First-principles data

CsLaSTe (R3m, No. 160), (0001) in-plane biaxial strain of -1.2% / PBEsol / average volume per atom: 35.6 Å³ per atom
TiAl₃Cu₁₂ (Fmm2, No. 42) / EAM (force field) (remark: doubtful: it relaxed to a cell whose proportions differ from the given one's by over 8%) / average volume per atom: 13.3 Å³ per atom
Cs₂BaSrTe₂F₂ (P4mm, No. 99), under 3 GPa / HSE06 / lattice parameter a: 4.786 Å / cell length c: 10.54 Å / mass density: 5.393 g/cc / average distance from each atom to its closest neighbor: 3.027 Å / minimum distance from Ba to its nearest neighbors: 2.658 Å / longest Ba bond length in the first coordination shell: 2.658 Å
Ti₄SnSiN₂ (P6̄m2, No. 187) / HSE06 / ΔEf: -1.19 eV/atom
Zr₂Pd₂InP (I4̄2d, No. 122) / r2SCAN (remark: doubtful) / conduction-band effective mass: 0.55 m₀
La₂LuScO₆ (P6̄m2, No. 187) / MS2 / hole effective mass (harmonic mean over directions): 1.681 m₀
Ti₂MoPt (P4/mmm, No. 123) / MS1 (remark: doubtful) / ⟨vF⟩: 3.215 10⁵ m/s
rutile-type RuO₂, (001) in-plane biaxial strain of -3% / GFN1-xTB (tight binding) / strain energy: 17.55 meV/atom / mean in-plane normal stress in the tension-positive convention: -10.20 GPa
La₂MnRu₃As₄ (P4̄m2, No. 115) / SevenNet-0 (machine-learned potential) / average volume per atom: 19.1 Å³ per atom
YSc2InC (P4/mmm) / mBEEF / ΔEf: -0.74 eV/atom
FeNi₂Ga (P4/mmm, No. 123), under 7.5 GPa / mTASK / electronic density of states near the Fermi level (within about 0.2 eV): 0.356 states/eV per atom / ⟨vF⟩: 4.948 10⁵ m/s / spin polarization near EF: -5.61 % / maximum local spin moment: 3.001 μ_B
BaCu2S2 (I4/mmm), +5.4% shear strain between [001] and [100] / r2SCAN / strain energy: 4.981 meV/atom / τ: 1.518 GPa
CdBr₂, 2D slab, +2% in-plane uniaxial strain perpendicular to the shortest lattice vector / PBEsol (remark: without LO-TO splitting) / highest Γ-point phonon frequency: 177 cm⁻¹
ScZrP₂ (P4/mmm, No. 123) / r2SCAN / average volume per atom: 18.6 Å³ per atom
cubic Laves phase TaCo₂ / PBEsol / calculated bandgap: 0.00 eV
Sc₆RuSe₂ (P6̄2m, No. 189), under 3 GPa / PBEsol / electronic density of states near the Fermi level (within about 0.2 eV): 0.952 states/eV per atom